DFT results

Q: What does DFT (r2SCAN) give for tetragonal lanthanum rhodium iron antimonide (La2Rh4FeSb3) (space group P-4m2)?
A: The density of states within about 0.2 eV of the Fermi energy is 0.599 states/eV per atom, the spin polarization near the Fermi level is -35.45 % and the largest atomic spin magnetic moment is 3.209 μ_B.

Task: estimate the DFT (LDA) result for monoclinic tantalum molybdenum selenide (TaMo2Se6) (space group Cm) ((001)-plane biaxial strain: -2.4%).
Answer: density of states within about 0.2 eV of the Fermi energy 0.452 states/eV per atom

Q: What does r2SCAN+SOC give for tetragonal MgSc2Rh intermetallic (space group P4/mmm)?
A: The density of states within about 0.2 eV of the Fermi energy is 0.697 states/eV per atom.

Task: estimate the DFT-PBEsol result for monoclinic Ag4Au5Mn intermetallic (space group P2/m) (remark: not the ground state).
Answer: density of states within about 0.2 eV of the Fermi energy 0.334 states/eV per atom, spin polarization near the Fermi level -21.89 % and largest atomic spin magnetic moment 3.987 μ_B